Simulation summary

Formula; Space group; Functional; Remark; PbMg2I6–PbMg2Br6 mixing energy (R3m endmembers as reference) [meV atom⁻¹]
Pb2Mg4I11Br; Pm, No. 6; TPSS; doubtful: it includes the strain energy of another functional's geometry; 1.138